r2SCAN gives Ge2PdPt2Y [#164] a permittivity at 633 nm (ε1) of -2.6 and a permittivity at 633 nm (ε2) of 12.